Crystal & Space group & Functional & Convex hull distance ΔE_hull [meV atom⁻¹] & Density ρ [g/cm^3] & expt. \\
\hline
NiCO3 & Pnma & r2SCAN+U & 56 & 4.22 & NiCO3 (calcite type, R-3c): density 4.39 g/cm³ \\